Calculated properties

r²SCAN gives argon diffusion along the coincidence-site-lattice interface between rhodium (111) and titanium-terminated TiN(111) (lattices matched 16:13 by surface cells, in-plane rotation 13.9°, TiN lattice strained to fit by -0.4% and -0.4%) (remark: this method missed its lab check; an idealized interface) a segregation energy from its most stable site in bulk Rh (negative if bound) of -0.89 eV.
PBEsol with a finer k-mesh on r2SCAN+rVV10 geometries gives a ferroelectric o-phase (Pca21) Hf₀.₅Zr₀.₅O₂ (001) layer between two grounded O-terminated IrO₂ (100) contacts (8 cation planes thick, ordered alloy, rutile IrO2 strained to fit the film, abrupt single-domain model, polarization counted from cubic fluorite, with 1/2 O removed for each outermost cation at its top interface, polarized toward the top interface) (remark: not checked against measurements; an electrode reconstructed; the film became distorted at an interface; the reference film became distorted at an interface; includes any change in the interface's reconstruction) an energy change from the stoichiometric interface (relative to O2 at 0 K, uncorrected) of 2.92 eV per O removed.
rev-vdW-DF2 predicts that the transition state for diffusion of H into the Al-terminated θ-CuAl2(001) surface (1.4 H atoms/nm², between its most stable site up to 2.15 Å deep and that 2.15 to 5 Å deep) has a largest displacement of a host atom of 0.26 Å and a strain energy of the host lattice of 0.37 eV.
r²SCAN gives near-interface C_O plus F in an a-HfO₂/a-In₂O₃ stack (6.4 Å from interface 1 on the amorphous In₂O₃ side) (remark: one site in one model; includes a wider rearrangement of the stack; a lower state of another sort isn't counted; an unsure charge correction; its depth differs with its charge; not checked against measurements) a binding energy (positive if bound) relative to interstitial F 5.8 Å into the amorphous In2O3 (Fermi level at the VBM of amorphous In2O3) of 0.89 eV, a binding energy (positive if bound) relative to interstitial F 5.8 Å into the amorphous In2O3 (Fermi level at mid-gap of amorphous In2O3) of 0.89 eV and a binding energy (positive if bound) relative to interstitial F 5.8 Å into the amorphous In2O3 (Fermi level at the CBM of amorphous In2O3) of 0.89 eV.
ωB97M-V//ωB97X-D3(BJ) gives gaseous Rh(iPr-amd)(C2H4) (name: (N,N'-diisopropylacetamidinato)(ethylene)rhodium) a Rh 4d share of the extra electron's orbital in the relaxed anion of 72 %, a Rh 5s share of the extra electron's orbital in the relaxed anion of 17 %, a C 2p share of the extra electron's orbital in the relaxed anion of 8 % and a root-mean-square radius of the extra electron's orbital in the relaxed anion of 1.4 Å.
PW6B95-D3(BJ)//ωB97X-D3(BJ) predicts that the reactant complex of the gas-phase protolysis YCp3 + CH3OH → Y(CH3O)Cp2 + CpH (singlet) (remark: not checked against measurements) has an enthalpy at 298 K relative to the separated reactants of -61.9 kJ/mol.
RPBE//r2SCAN+rVV10 gives the reaction NH2(g) + H* → NH3(g) (abstraction by a radical) at a surface N atom on H-covered AlN(0001̄) surface (3/4-monolayer H on the top-layer atoms, 1.00 nm² in-plane cell) (remark: r2SCAN+rVV10 missed its lab check on barriers; the barrier may be largely the molecule's release from another site) an activation barrier (from the adsorbed state) of 0.33 eV, a transition-state energy (relative to the separated reactants) of 0.15 eV and a reverse barrier (from the adsorbed products) of 0.49 eV.
r²SCAN predicts that an In atom (with a share of the trapped electrons; neighbours O at 2.07, 2.15, 2.23 and 2.62 Å; H at 2.18 Å; nearest metal In at 2.97 Å; 1.72 Å from the defect) at an O vacancy holding one H (charge -1; as H on metal; the missing O was bonded to 4 In; nearest metals In at 1.7 Å, In at 2.4 Å, In at 2.4 Å, In at 2.8 Å and Zn at 3.4 Å) in amorphous In-Zn mixed oxide with a molar In-to-Zn ratio of 5:1 (remark: such values missed their lab check, which had only other elements; a learned potential made the glass; metals trap two of the electrons, and in HSE06 such forms are almost never as stable as charge +1) has a quadrupole coupling C_Q of ¹¹⁵In of -284 MHz and a field-gradient asymmetry η of 0.39.
PBE0-D3(BJ)//ωB97X-D3(BJ) gives the gas-phase dissociative electron attachment e⁻ + Co(CO)(NO)(PMe3) → Co(NO)(PMe3)⁻ + CO (remark: not checked against measurements; a structure keeps a stray imaginary mode) a thermochemical threshold energy at 0 K of 1.35 eV.
r2SCAN+rVV10 predicts that wurtzite Zn0.67Mg0.33O with Se on 4.17% of the anion sites (stress-free, one quasi-random Zn32Mg16O46Se2 cell, single domain) has a clamped-ion piezoelectric constant e33 of -0.47 C/m², an internal-strain part of the piezoelectric constant e33 of 1.96 C/m² and a clamped-ion elastic constant C33 of 283 GPa.
HSE predicts that Ru at the Ti position in rutile TiO₂ (charge +2, spin 1, about C2 symmetry, nucleus: Ti with 6 O at 1.83 to 2.12 Å, 3.04 Å from the atom with the most spin, mean of 2 alike) has a net spin on the atom (in its Voronoi cell) of 0.005 electrons, a net s spin on the atom (in its PAW sphere) of 0.002 electrons and a net p spin on the atom (in its PAW sphere) of 0.004 electrons.
r²SCAN gives a single interstitial Al atom in a-GeSe₂ (EF at midgap) (remark: not checked against measurements; a learned potential made the glass; the cell was lower at charge 0, which isn't counted; the guest binds to a flaw of the glass in some cells) a most stable charge state of 1 e.
HSE gives Al on Si's site next to interstitial H in α-quartz SiO2 (P3221) (net spin 1 μB at charge +1 and 0 μB at charge 0) (remark: such energies were too low in their lab check) a vertical emission energy if radiative (electron capture at charge +1) of 6.39 eV and a vertical photoionization energy (hole release from charge +1) of 1.44 eV.
r2SCAN-D4//ωB97X-D3(BJ) gives the homogeneous gas reaction in which Co(CH₂CHCH₂)(CO)₃ and Al(C₂H₅)₃ swap ligands to yield Co(C₂H₅)(CO)₃ and Al(CH₂CHCH₂)(C₂H₅)₂ (remark: not checked against measurements; a lower saddle may exist) a transition-state enthalpy at 298 K (relative to the separated reactants, singlet path, step 1 of 2) of 67.3 kJ/mol.
ωB97M-V/SMD//B3LYP-D4 gives the aqueous In–As oxidation reaction between Br₂ and the InCl₂(H₂O)–AsH₂ molecular cluster model of InAs (alternative path (not the lowest found) via multi-step oxidation, 3 extra explicit waters, 1 M etchant) (remark: this method missed its lab check; rough, as a constrained structure stands in for a saddle; the metal has fewer neighbors than in many solids, so may react far more easily than its film; the metal may hold too few waters; ωB97M-V's barriers on metals are below measured ones) a Gibbs energy barrier at 25 °C (largest rise from the reactants or any minimum reached first) of 15.8 kJ/mol.
HSE predicts that a pair made of Y at the Hf position and antisite Si on the Hf sublattice in zircon-type HfSiO₄ (charge 0, spin 1/2, about Cs symmetry, nucleus: Hf with 8 O at 2.11 to 2.29 Å, 4.64 Å from the atom with the most spin) (remark: a lower, rearranged state exists) has a net spin on the atom (in its Voronoi cell) of -0.001 electrons.